We ran r2SCAN on HSE06 geometries on a gallium–gallium defect pair (GaAs–GaAs) in zinc-blende GaAs (charge 0, spin 1, about Cs symmetry, nucleus: As with 4 Ga at 2.45 to 2.48 Å, 3.92 Å from the atom with the most spin, mean of 2 alike) (remark: the ground state is unsure) and found that its arsenic-75 quadrupolar coupling constant CQ is 9.50 MHz and its local spin population from Voronoi analysis is 0.039 electrons.